rev-vdW-DF2//r2SCAN+rVV10 gives AlCl3 on Si(100)-(2×1) with each dimer atom capped by a single Cl (molecular adsorption, coverage 0.85 nm⁻²) (remark: not checked against measurements) an adsorption energy E_ads, with ½ E(Al2Cl6) as the adsorbate reference of 0.22 eV.